[SOGGA] hexagonal HfZrPd₄In₂ [P6̄m2, No. 187]: density of states within about 0.2 eV of the Fermi energy = 0.601 states/eV per atom
[hybrid DFT (HSE06)] Zr2C [R-3m], (11-20) surface, 8.3 Å film: density of states within about 0.2 eV of the Fermi energy = 0.568 states/eV per atom
[DFT (r2SCAN)] orthorhombic Pt₄Sn [Imma, No. 74]: density of states within about 0.2 eV of the Fermi energy = 0.580 states/eV per atom
[DFT (r2SCAN)] La₃Pt₂Cu₄, (001) film, approximately 8 Å in thickness, {10-11}-oriented in the parent hexagonal frame, silver in place of the outermost copper: density of states within about 0.2 eV of the Fermi energy = 0.577 states/eV per atom
[MGGAC] NiAs-type aluminum phosphide(101̄0) surface [P6₃/mmc, No. 194], film thickness 12.4 Å: density of states within about 0.2 eV of the Fermi energy = 0.057 states/eV per atom
[hybrid DFT (HSE06)] orthorhombic iridium diboride(100) surface [Pmmn, No. 59], film thickness 7.8 Å: density of states within about 0.2 eV of the Fermi energy = 0.145 states/eV per atom
[hybrid DFT (HSE06)] cubic MnRhTe(110) surface [F4̄3m, No. 216], film thickness 10.7 Å: density of states within about 0.2 eV of the Fermi energy = 0.357 states/eV per atom, spin polarization ratio near the Fermi energy = 56.95 %, maximum local spin moment = 4.365 μB
[BEEF-vdW] orthorhombic HfMoGe(100) surface [Pnma, No. 62], film thickness 10.4 Å: density of states within about 0.2 eV of the Fermi energy = 0.606 states/eV per atom
[HSE03+SOC] monoclinic Pt₄CuSn [C2/m, No. 12]: density of states within about 0.2 eV of the Fermi energy = 0.381 states/eV per atom
[hybrid DFT (HSE06)] tetragonal MgNbCo₂(110) surface [P4/mmm, No. 123], film thickness 8.6 Å: density of states within about 0.2 eV of the Fermi energy = 0.438 states/eV per atom, spin polarization ratio near the Fermi energy = -9.42 %, maximum local spin moment = 1.647 μB
[optB88-vdW] hexagonal LuCuSi(112̄0) surface [P6₃/mmc, No. 194], film thickness 6.1 Å: density of states within about 0.2 eV of the Fermi energy = 0.831 states/eV per atom
[v2-sregTM] Mg3Y3Ir2Au [P-62m], (10-10) surface, 12.7 Å film: density of states within about 0.2 eV of the Fermi energy = 0.649 states/eV per atom